compound  symmetry  case  theory  electronic DOS in a window of about ±0.4 eV centered on the Fermi energy [states/eV per atom]
Cu4HfSc5  P4/mmm  zirconium dopant on a hafnium site, 1 in 4  r²SCAN  0.845